| crystal | space group | system | functional | density of states within about 0.4 eV of the Fermi level [states/eV per atom] | energy relative to the unstrained cell [meV/atom] | mean in-plane stress, positive in tension [GPa] |
|---|---|---|---|---|---|---|
| Ta2W3VC6 | Cm, #8 | under biaxial strain of -3% in the (010) plane, other dimensions fixed | GGA-PBEsol | 0.499 | 54.41 | -28.63 |